Calculated properties

Ca₂Pd₉Bi (P4/mmm, #123), Zn-on-Pd substitution (Zn_{Pd}) (site 1 of 4), 1 of 18 replaced / MS-B86bl / density of states within about 0.4 eV of the Fermi energy: 0.616 states/eV per atom
NiPS (Pca2₁, #29) / LDA / density of states within about 0.4 eV of the Fermi energy: 0.576 states/eV per atom
HfCoSi (Pnma), neutral Co-on-Si antisite, 24-atom cell / PBEsol / density of states within about 0.4 eV of the Fermi energy: 0.749 states/eV per atom
Ba₂In₅Al₂Ga (P-4m2, #115) / r2SCAN+D3(BJ) / density of states within about 0.4 eV of the Fermi energy: 0.271 states/eV per atom
dinickel boride (Ni₂B) (I4/mcm, #140) / TPSS / density of states within about 0.4 eV of the Fermi energy: 0.632 states/eV per atom
SrGaSi (I4₁md, #109), Ba-on-Sr substitution (Ba_{Sr}), 1 of 10 replaced / LDA / density of states within about 0.4 eV of the Fermi energy: 0.453 states/eV per atom
Y₅SnTe₄ (I4/m, #87), neutral interstitial Sn (Snᵢ), 30-atom host supercell / r2SCAN+SOC / density of states within about 0.4 eV of the Fermi energy: 0.383 states/eV per atom
LaZnSn (P6₃/mmc, #194) / rev-vdW-DF2 / density of states within about 0.4 eV of the Fermi energy: 0.278 states/eV per atom
Sr₂MgAu₄In₃ (C222, #21), Li-on-Au substitution (Li_{Au}) (site 1 of 3), 1 of 12 replaced / mBEEF / density of states within about 0.4 eV of the Fermi energy: 0.481 states/eV per atom
HfFeRhIn (F-43m, #216), neutral Hf on the In site (Hf_{In}), 32-atom host supercell / BEEF-vdW / density of states within about 0.4 eV of the Fermi energy: 0.510 states/eV per atom
Ca₂Pt₄CuSi₃ (P-4m2, #115) / r2SCAN+SOC / density of states within about 0.4 eV of the Fermi energy: 0.487 states/eV per atom
Pd7CuAs2 (I4/mmm), Ge substituting for As, 1 in 6 / PBEsol (remark: doubtful: it relaxed to a cell whose proportions differ from the given one's by over 8%) / density of states within about 0.4 eV of the Fermi energy: 0.476 states/eV per atom
Ir₃Ni₅ (Cmmm, #65), neutral Ir vacancy defect (Vac_{Ir}) (next to 2 Ir and 10 Ni), 32-atom host supercell / r2SCAN / density of states within about 0.4 eV of the Fermi energy: 1.475 states/eV per atom
ZrNbGa (I4/mmm, #139), Al-on-Ga substitution (Al_{Ga}), 1 of 10 replaced / r2SCAN / density of states within about 0.4 eV of the Fermi energy: 0.753 states/eV per atom
SnTiNb₂S₈, neutral S vacancy defect (Vac_{S}) (site 6 of 8) in a sheet, 36-atom host supercell / HISS / density of states within about 0.4 eV of the Fermi energy: 0.140 states/eV per atom
Ti₂Co₃Al (Cmmm, #65) / r2SCAN / density of states within about 0.4 eV of the Fermi energy: 0.351 states/eV per atom / spin polarization near the Fermi level: 81.81 % / maximum local spin moment: 1.161 Bohr magnetons
Ti2PdZn (F-43m), Ga substituting for Zn, 1 in 8 / HSE06 / density of states within about 0.4 eV of the Fermi energy: 0.571 states/eV per atom / spin polarization near the Fermi level: 32.79 % / net spin magnetic moment per cell: 21.84 Bohr magnetons / maximum local spin moment: 1.385 Bohr magnetons
SrW₄O₁₂ (Im-3m, #229), neutral W vacancy defect (Vac_{W}), 34-atom host supercell / LDA / density of states within about 0.4 eV of the Fermi energy: 0.359 states/eV per atom
Pt₅Ni₃ (P4/mmm, #123), Cu-on-Ni substitution (Cu_{Ni}) (site 2 of 2), Cu doping level: 16.7% / LDA / density of states within about 0.4 eV of the Fermi energy: 1.513 states/eV per atom / spin polarization near the Fermi level: -17.08 % / net spin magnetic moment per cell: 4.422 Bohr magnetons / maximum local spin moment: 0.610 Bohr magnetons
CoAu₂CuSn₄ (P3m1, #156) / r2SCAN+SOC / density of states within about 0.4 eV of the Fermi energy: 0.456 states/eV per atom
Y₂Pd₃CuGa₄ (P-4m2, #115), neutral Y vacancy defect (Vac_{Y}), 30-atom host supercell / r2SCAN / density of states within about 0.4 eV of the Fermi energy: 0.526 states/eV per atom
Cu₂PdCo₄Pt (P4/mmm, #123) / PBEsol / density of states within about 0.4 eV of the Fermi energy: 1.209 states/eV per atom / spin polarization near the Fermi level: -69.60 % / maximum local spin moment: 1.738 Bohr magnetons
ZrTiGeSi₃ (C222₁, #20), neutral Zr vacancy defect (Vac_{Zr}), 36-atom host supercell / r2SCAN / density of states within about 0.4 eV of the Fermi energy: 0.404 states/eV per atom
ZrNi₂In₅ (C2/m, #12), Co-on-Ni substitution (Co_{Ni}), 1 of 8 replaced / OFR2 / density of states within about 0.4 eV of the Fermi energy: 0.433 states/eV per atom
Nb₆PtAg (Pm-3, #200), Cu-on-Pt substitution (Cu_{Pt}), 1 of 4 replaced / AM05 / density of states within about 0.4 eV of the Fermi energy: 1.063 states/eV per atom
ZrTiPd₂Si₄ (Pm, #6), Ge-on-Si substitution (Ge_{Si}) (site 4 of 4), Ge doping level: 6.25% / r2SCAN / density of states within about 0.4 eV of the Fermi energy: 0.414 states/eV per atom
RuRh₅Ni₂ (I4/mmm, #139) / r2SCAN / density of states within about 0.4 eV of the Fermi energy: 1.022 states/eV per atom / spin polarization near the Fermi level: -15.82 % / maximum local spin moment: 1.248 Bohr magnetons
Zr₆AlGa₂N₃ (C2/m, #12) / PBEsol / density of states within about 0.4 eV of the Fermi energy: 0.375 states/eV per atom / polycrystalline shear modulus in the Voigt-Reuss-Hill approximation: 84.20 GPa / Hill-averaged Young's modulus: 212.9 GPa / max. Γ phonon freq. (computed cell): 529.1 cm-1 / ΔE_mix vs. R-3m Zr₂GaN and R-3m Zr₂AlN: 3.704 meV per atom / Hill-averaged Poisson ratio: 0.264
NbWO₄ (I4₁md, #109), neutral W on the Nb site (W_{Nb}), 36-atom host supercell / r2SCAN+SOC / density of states within about 0.4 eV of the Fermi energy: 0.313 states/eV per atom
fluorite-type PtSn₂ (Fm-3m, #225), Mo-on-Sn substitution (Mo_{Sn}), 1 of 16 replaced / PBEsol / density of states within about 0.4 eV of the Fermi energy: 0.431 states/eV per atom / spin polarization near the Fermi level: 6.65 % / net spin magnetic moment per cell: 1.173 Bohr magnetons / maximum local spin moment: 0.843 Bohr magnetons
Zr₃Se₂ (I4/mmm, #139) / PBEsol / density of states within about 0.4 eV of the Fermi energy: 0.586 states/eV per atom
CaLa₂InO (P4/mmm, #123), neutral Ca on the La site (Ca_{La}), 30-atom host supercell / r2SCAN / density of states within about 0.4 eV of the Fermi energy: 0.508 states/eV per atom